Simulation summary

r2SCAN+rVV10 on rescaled PBEsol geometries run on Mo (Im-3m), ruthenium as a solute on the (110) face, unreconstructed, with the step along [1-11], on the vicinal (5 4 -1) surface with terraces 11.5 Å wide, one Ru per 8.1 Å of step (remark: not checked against measurements) finished: terrace-to-step segregation energy (lowest-energy site on each, positive for enrichment at steps) = 0.22 eV, step energy change Δβ per unit length (Ru moved from terrace to step) = -27 meV/Å, base-10 logarithm of the occupation of the most favourable step site relative to the most favourable terrace site (dilute Boltzmann approximation, 25 °C) = 3.8, base-10 logarithm of the occupation of the most favourable step site relative to the most favourable terrace site (dilute Boltzmann approximation, 200 °C) = 2.4, base-10 logarithm of the occupation of the most favourable step site relative to the most favourable terrace site (dilute Boltzmann approximation, 400 °C) = 1.7
GGA-PBEsol run on GaN, Mg_i, charge +2 finished: Mg–N interatomic distance (3 closest N neighbours) = 2.03 Å, longitudinal force constant Φ_L(Mg–N) for the 3 N atoms nearest to Mg = 5.9 eV/Å², Mg–Ga interatomic distance (3 closest Ga neighbours) = 2.34 Å, longitudinal force constant Φ_L(Mg–Ga) for the 3 Ga atoms nearest to Mg = 8.9 eV/Å², Mg–N distance (4th to 6th nearest N atoms) = 2.41 Å, bond-stretching force constant k between Mg and its 4th through 6th closest N atoms = -0.8 eV/Å²
HSE run on V_O in amorphous In-Ga-Zn-O (In:Ga:Zn = 4:1:1 at. ratio), mean over 7 sites with 4 In around the O site (remark: a learned potential made the glass; not checked against measurements; the RPA puts such levels lower in energy; leaves out sites that trap nothing; some of its traps are shallow in r2SCAN, and may ionise in a larger cell) finished: E_C − ε(+2/0), both charge states at one site = -0.09 eV
RPBE//rev-vdW-DF2 run on reaction Ru(EtCp)2* → Ru(cyclo[C(CHCH3)CHCHCHCH])(EtCp)* + H* on Ru(0001) precovered with 3.8 NH per nm², 1.59 nm² cell (remark: any barrier to entering the layer is left out) finished: transition-state energy relative to the gas-phase reactant = 2.04 eV
HSE06 on r2SCAN geometries run on amorphous In2O3, In atom (bonded to 5 O at 2.02 to 2.29 Å), defect-free, quenched sample 3 (remark: such values missed their lab check, which had only other elements; a learned potential made the glass) finished: C_Q(¹¹⁵In) = 323 MHz
r2SCAN+rVV10//rev-vdW-DF2 run on the reaction 5 MoO2Br2(g) + 4 Si2Cl6(g) + 17 H2(g) → Mo5Si3(s) + 5 SiBr2Cl2(g) + 14 HCl(g) + 10 H2O(g) (remark: this method missed its lab check, putting depositions too far uphill) finished: electronic energy of reaction = 2.07 eV, reaction free energy at 200 °C with each gas at 1 bar = 0.90 eV, reaction free energy at 300 °C with each gas at 1 bar = 0.30 eV, reaction free energy at 400 °C with each gas at 1 bar = -0.25 eV
r²SCAN run on InGaZnO4 quenched into the amorphous state at 270 K ps⁻¹, O atom (bonded to 1 Ga and 2 Zn; 3.25 Å from the defect) at an O vacancy holding one H (charge -1; as H on metal; the missing O was bonded to 2 In and 2 Zn; nearest metals Zn at 1.9 Å, In at 2.0 Å, In at 2.5 Å, Zn at 2.8 Å and In at 3.5 Å) (remark: such values missed their lab check; a learned potential made the glass; metals trap two of the electrons, and in HSE06 such forms are almost never as stable as charge +1; includes a lasting rearrangement of the glass) finished: C_Q (e²qQ/h) of ¹⁷O = 4.47 MHz, quadrupole asymmetry parameter η = 0.74
rev-vdW-DF2 on r2SCAN+rVV10 geometries run on amorphous Ta2O5, reaction Ta-O + NH3 → Ta-NH2 + H-O of one molecule with one Ta-O bond, at one 2.13 Å bond picked as typical, with the attacked Ta bonded to 6 O, and the leaving O to 3 Ta at angles of 98° and 147° to the bond (remark: barely checked against measurements; a learned potential made the glass; probably about 0.2 eV too low, to judge by coupled cluster on molecules; the search is unsure in glasses with a metal; the attacked bond doesn't fully break) finished: ΔE‡ (relative to the separated gas molecule and glass) = 1.74 eV, activation energy E_a from the lowest-energy pre-reaction state at the bond = 1.38 eV